Calculated properties

clean (100)-oriented MgO surface, surface Mg atom (bonded to 5 O, and to O of the adsorbate; 0.2 Å above the adsorbate-free surface's top heavy atom; one of 2 alike) beside intact adsorbed HCOOH, areal coverage of 0.71 per square nanometer by r2SCAN+rVV10 (remark: at best metastable, as a reacted form is lower) -> smallest bonded Mg–O distance 2.02 Å, longest Mg–O bond 2.34 Å, bond length between surface Mg and adsorbate O 2.03 Å